[r²SCAN, with independent particles] Fe3GaSi2 [P-3m1]: Im(ñ) of the film at 365 nm = 2.42, index of refraction of the film at 365 nm = 2.02